Computed values

Calculations on ZnBeGe2N4 (I-4) with HSE06 hybrid DFT yield a HSE06 conduction-band complexity factor of 1, a me* (HSE06, lightest direction) of 0.28 m_0, a HSE06 conduction-band effective mass in the heavy-mass direction of 0.29 m_0, a minimum same-k energy spacing from the lowest conduction band to the next near the conduction band minimum in HSE06 of 0.68 eV, an assured Fermi surface complexity factor for electrons from HSE06 of 1 and an assured electron DOS mass mde calculated with the HSE06 hybrid functional of 0.28 m_0.

Calculations on ordered Cd0.8Zn0.2Te (I-4, tetragonal) with r2SCAN+rVV10, harmonic yield a r2SCAN frequency of the lowest optical mode at Γ (negative values denote imaginary frequencies) of 42 cm-1, an ω_max(Γ) (r2SCAN, no LO-TO splitting) of 173 cm-1, a lowest cell-doubling phonon frequency (r2SCAN, negative if imaginary) of 29 cm-1, a most negative vibrational frequency with the r2SCAN meta-GGA (0 if all frequencies are real) of 0 cm-1, a maximum phonon energy ħω_max (r²SCAN) of 184 cm-1 and a mean vibrational frequency from the r²SCAN functional of 106 cm-1.

Calculations on Au8Ga (I4/mmm, tetragonal) with r2SCAN meta-GGA yield a ΔHf of -0.02 eV atom⁻¹.

With r2SCAN meta-GGA, we obtain for VNi7Si16 (Fm-3m, cubic) a ΔHf of -0.29 eV atom⁻¹.

With RPBE, we obtain for RuIr2Te6 (C2/m, monoclinic) (remark: +1.30 eV on another face) a ΔE_O (RPBE) of 1.839 eV.

Calculations on NbS5 (Cmcm, orthorhombic) with r2SCAN+rVV10, harmonic yield a r2SCAN frequency of the lowest optical mode at Γ (negative values denote imaginary frequencies) of -372 cm-1, an ω_max(Γ) (r2SCAN, no LO-TO splitting) of 558 cm-1, a lowest cell-doubling phonon frequency (r2SCAN, negative if imaginary) of -371 cm-1, a most negative vibrational frequency with the r2SCAN meta-GGA (0 if all frequencies are real) of -372 cm-1 and a maximum phonon energy ħω_max (r²SCAN) of 559 cm-1.

With HSE06 hybrid DFT, we obtain for orthorhombic barium metasilicate a cell volume per atom of 16.2 Å3/atom.

Calculations on a (130)-oriented surface of Ta3AlC (Cmcm, orthorhombic) with r2SCAN meta-GGA (remark: on (130), next to Ta) yield a r²SCAN barrier height ΔE‡ for dissociating adsorbed H2 of 0.07 eV and a r2SCAN transition-state energy for H2 dissociation of -0.61 eV.

With r2SCAN meta-GGA, we obtain for HfTiCu (P4/nmm, tetragonal) a ΔHf of -0.12 eV atom⁻¹.

Calculations on IrTe7Se32 (P1, triclinic) with r2SCAN+rVV10 yield a theoretical band gap Eg of 0.06 eV.

With r2SCAN meta-GGA, we obtain for ScBC (P63/mmc, hexagonal) a density of 4.18 g/cm³, an energy above the convex hull of competing phases of 48 meV atom⁻¹ and an electronic DOS g(EF) of 0.12 per eV per atom.

Calculations on BaIrO3 (barium iridate) (C2/c, monoclinic) with r2SCAN meta-GGA yield a density of 9.15 g/cm³, an energy above the convex hull of competing phases of 36 meV atom⁻¹, a cohesive energy per atom of 5.33 eV atom⁻¹ and an electronic DOS g(EF) of 0.40 per eV per atom. Experimentally, it has a density of 9.17 g/cm³ (6H, crystallographic density).